| crystal | space group | theory | shear modulus (Hill average) [GPa] | Young's modulus (Hill average) [GPa] | elastic constant C11 [GPa] | elastic constant C12 [GPa] | elastic constant C13 [GPa] | elastic constant C33 [GPa] |
|---|---|---|---|---|---|---|---|---|
| trigonal CoNiCu | P3m1 | PET-OMat-S (machine-learned potential) | 75.60 | 198.6 | 311.7 | 129.0 | 98.84 | 319.4 |